Calculated properties

CaLaMn<sub>4</sub>As<sub>4</sub> (P4/mmm) by SevenNet-0 (machine-learned potential) -> lowest optical phonon frequency at Γ (imaginary shown as negative) 45.71 cm^-1